DFT results

At the DFT (r2SCAN) level, Ta$_{3}$VMo$_{8}$ (space group No. 71) shows an imaginary dielectric function ε$_{2}$ (interband only) at 0.5 eV of 45, an imaginary dielectric function ε$_{2}$ (interband only) at 0.75 eV of 47, an imaginary dielectric function ε$_{2}$ (interband only) at 1 eV of 45, an imaginary dielectric function ε$_{2}$ (interband only) at 1.25 eV of 38, an imaginary dielectric function ε$_{2}$ (interband only) at 1.5 eV of 31 and an imaginary dielectric function ε$_{2}$ (interband only) at 2 eV of 25. According to DFT (r2SCAN), Mg4IrPt2 (space group R-3m) has an imaginary dielectric function ε$_{2}$ (interband only) at 3 eV of 8.4 and an imaginary dielectric function ε$_{2}$ (interband only) at 5 eV of 4.5. According to DFT (r2SCAN), YRu$_{2}$SiP (space group No. 107) has an imaginary dielectric function ε$_{2}$ (interband only) at 0.5 eV of 18, an imaginary dielectric function ε$_{2}$ (interband only) at 0.75 eV of 25, an imaginary dielectric function ε$_{2}$ (interband only) at 1 eV of 27, an imaginary dielectric function ε$_{2}$ (interband only) at 1.25 eV of 12, an imaginary dielectric function ε$_{2}$ (interband only) at 1.5 eV of 9.2 and an imaginary dielectric function ε$_{2}$ (interband only) at 2 eV of 12. According to DFT (r2SCAN), CaThB8 (space group Cmmm) has an imaginary dielectric function ε$_{2}$ (interband only) at 0.5 eV of 38, an imaginary dielectric function ε$_{2}$ (interband only) at 0.75 eV of 26, an imaginary dielectric function ε$_{2}$ (interband only) at 1 eV of 15, an imaginary dielectric function ε$_{2}$ (interband only) at 1.25 eV of 11, an imaginary dielectric function ε$_{2}$ (interband only) at 1.5 eV of 9.8 and an imaginary dielectric function ε$_{2}$ (interband only) at 2 eV of 8.6. At the DFT (r2SCAN) level, LaMg$_{2}$Ni (space group No. 63) shows an imaginary dielectric function ε$_{2}$ (interband only) at 3 eV of 9.8 and an imaginary dielectric function ε$_{2}$ (interband only) at 5 eV of 4.1. According to DFT (r2SCAN), Pt$_{5}$In$_{3}$ (space group No. 65) has an imaginary dielectric function ε$_{2}$ (interband only) at 3 eV of 11 and an imaginary dielectric function ε$_{2}$ (interband only) at 5 eV of 7.0. At the DFT (r2SCAN) level, Zr$_{12}$TaIn$_{3}$ (space group No. 123) shows an imaginary dielectric function ε$_{2}$ (interband only) at 3 eV of 14 and an imaginary dielectric function ε$_{2}$ (interband only) at 5 eV of 7.3. According to DFT (r2SCAN), Li8AuCd3 (space group Cm) has an imaginary dielectric function ε$_{2}$ (interband only) at 3 eV of 6.2 and an imaginary dielectric function ε$_{2}$ (interband only) at 5 eV of 2.5. At the DFT (r2SCAN) level, LaPd$_{10}$Cu$_{2}$ (space group No. 69) shows an imaginary dielectric function ε$_{2}$ (interband only) at 3 eV of 15 and an imaginary dielectric function ε$_{2}$ (interband only) at 5 eV of 5.7. According to DFT (r2SCAN), Au$_{5}$As (space group No. 38) has an imaginary dielectric function ε$_{2}$ (interband only) at 3 eV of 11 and an imaginary dielectric function ε$_{2}$ (interband only) at 5 eV of 5.9. According to DFT (r2SCAN), La$_{3}$PdAu$_{2}$Hg$_{2}$In (space group No. 38) has an imaginary dielectric function ε$_{2}$ (interband only) at 0.5 eV of 73, an imaginary dielectric function ε$_{2}$ (interband only) at 0.75 eV of 40, an imaginary dielectric function ε$_{2}$ (interband only) at 1 eV of 29, an imaginary dielectric function ε$_{2}$ (interband only) at 1.25 eV of 23, an imaginary dielectric function ε$_{2}$ (interband only) at 1.5 eV of 31 and an imaginary dielectric function ε$_{2}$ (interband only) at 2 eV of 14. At the r2SCAN+rVV10 level, Fr$_{3}$AuPo (space group No. 176) shows an imaginary dielectric function ε$_{2}$ (interband only) at 3 eV of 3.0 and an imaginary dielectric function ε$_{2}$ (interband only) at 5 eV of 3.3. At the DFT (r2SCAN) level, ordered Ta$_{2.5}$Nb$_{0.5}$Mo$_{2}$ (space group No. 123) shows an imaginary dielectric function ε$_{2}$ (interband only) at 3 eV of 19 and an imaginary dielectric function ε$_{2}$ (interband only) at 5 eV of 18. At the DFT (r2SCAN) level, BaCu7Zn5 (space group Imm2) shows an imaginary dielectric function ε$_{2}$ (interband only) at 3 eV of 8.3 and an imaginary dielectric function ε$_{2}$ (interband only) at 5 eV of 5.1. At the DFT (r2SCAN) level, Ba$_{5}$Pd$_{6}$ (space group No. 65) shows an imaginary dielectric function ε$_{2}$ (interband only) at 3 eV of 12 and an imaginary dielectric function ε$_{2}$ (interband only) at 5 eV of 4.2. According to DFT (r2SCAN), Ni$_{3}$PtN (space group No. 221) has an imaginary dielectric function ε$_{2}$ (interband only) at 3 eV of 12 and an imaginary dielectric function ε$_{2}$ (interband only) at 5 eV of 9.6. According to DFT (r2SCAN), Ba$_{2}$Zn$_{3}$AlSn$_{4}$ (space group No. 115) has an imaginary dielectric function ε$_{2}$ (interband only) at 0.5 eV of 24, an imaginary dielectric function ε$_{2}$ (interband only) at 0.75 eV of 18, an imaginary dielectric function ε$_{2}$ (interband only) at 1 eV of 18, an imaginary dielectric function ε$_{2}$ (interband only) at 1.25 eV of 18, an imaginary dielectric function ε$_{2}$ (interband only) at 1.5 eV of 19 and an imaginary dielectric function ε$_{2}$ (interband only) at 2 eV of 25. At the DFT (r2SCAN) level, Pd$_{3}$AuSb$_{6}$Te$_{2}$ (space group No. 148) shows an imaginary dielectric function ε$_{2}$ (interband only) at 0.5 eV of 50, an imaginary dielectric function ε$_{2}$ (interband only) at 0.75 eV of 39, an imaginary dielectric function ε$_{2}$ (interband only) at 1 eV of 42, an imaginary dielectric function ε$_{2}$ (interband only) at 1.25 eV of 37, an imaginary dielectric function ε$_{2}$ (interband only) at 1.5 eV of 30 and an imaginary dielectric function ε$_{2}$ (interband only) at 2 eV of 30. At the DFT (r2SCAN) level, Au$_{4}$ZnGa$_{2}$ (space group No. 166) shows an imaginary dielectric function ε$_{2}$ (interband only) at 0.5 eV of 76, an imaginary dielectric function ε$_{2}$ (interband only) at 0.75 eV of 85, an imaginary dielectric function ε$_{2}$ (interband only) at 1 eV of 29, an imaginary dielectric function ε$_{2}$ (interband only) at 1.25 eV of 16, an imaginary dielectric function ε$_{2}$ (interband only) at 1.5 eV of 12 and an imaginary dielectric function ε$_{2}$ (interband only) at 2 eV of 15. According to DFT (r2SCAN), TaAu$_{3}$ (space group No. 123) has an imaginary dielectric function ε$_{2}$ (interband only) at 3 eV of 13 and an imaginary dielectric function ε$_{2}$ (interband only) at 5 eV of 8.1. According to DFT (r2SCAN), PdPt$_{6}$Cu (space group No. 123) has an imaginary dielectric function ε$_{2}$ (interband only) at 0.5 eV of 199, an imaginary dielectric function ε$_{2}$ (interband only) at 0.75 eV of 98, an imaginary dielectric function ε$_{2}$ (interband only) at 1 eV of 53, an imaginary dielectric function ε$_{2}$ (interband only) at 1.25 eV of 38, an imaginary dielectric function ε$_{2}$ (interband only) at 1.5 eV of 30 and an imaginary dielectric function ε$_{2}$ (interband only) at 2 eV of 21. According to DFT (r2SCAN), Mg$_{4}$Au$_{2}$In (space group No. 166) has an imaginary dielectric function ε$_{2}$ (interband only) at 0.5 eV of 76, an imaginary dielectric function ε$_{2}$ (interband only) at 0.75 eV of 58, an imaginary dielectric function ε$_{2}$ (interband only) at 1 eV of 43, an imaginary dielectric function ε$_{2}$ (interband only) at 1.25 eV of 30, an imaginary dielectric function ε$_{2}$ (interband only) at 1.5 eV of 24 and an imaginary dielectric function ε$_{2}$ (interband only) at 2 eV of 25. At the DFT (r2SCAN) level, HgPd2PtO6 (space group Cmmm) shows an imaginary dielectric function ε$_{2}$ (interband only) at 3 eV of 9.0 and an imaginary dielectric function ε$_{2}$ (interband only) at 5 eV of 7.2. At the DFT (r2SCAN) level, Y$_{2}$ScZrP$_{4}$ (space group No. 10) shows an imaginary dielectric function ε$_{2}$ (interband only) at 3 eV of 11 and an imaginary dielectric function ε$_{2}$ (interband only) at 5 eV of 9.4.